Calculated properties

1. gas-phase DEA pathway from Co(CO)2(NO)(NH3) to the fragment anion NO⁻ and its neutral counterpart Co(CO)2(NH3): PBE0-D3(BJ)//ωB97X-D3(BJ) (remark: not checked against measurements) thermochemical threshold energy at 0 K 1.78 eV
2. 4H-silicon carbide, vacancy on the Si sublattice neighboring P incorporated on the Si sublattice (V_Si–P_Si), 4H polytype, charge -1, spin 1, on the hexagonal site of Si and the quasi-cubic site of Si, about Cs symmetry, nucleus: C with 3 Si at 1.82 to 1.83 Å, with the most spin, mean of 2 alike: DD-PBE0 on HSE06 geometries isotropic ¹³C hyperfine coupling a 55.9 MHz, axial ¹³C hyperfine coupling b (A∥ = a + 2b) 24.1 MHz, net spin on the atom (in its Voronoi cell) 0.553 electrons